Compound	Symmetry	System	Functional	Bulk modulus B [GPa]	experimental value
Rh6IrPt	P4/mmm	1 + 1 superlattice	PET-MAD-S 1.6 (machine-learned potential)	256	-
SrAgBi	P63mc	-	PET-MAD-S 1.6 (machine-learned potential)	30	-
galena (lead sulfide)	Fm-3m	-	PBEsol	60	bulk modulus = 59.33 GPa (rock salt, single crystal, from stiffness constants)
LaFeGe	P4/nmm	-	r²SCAN	64	-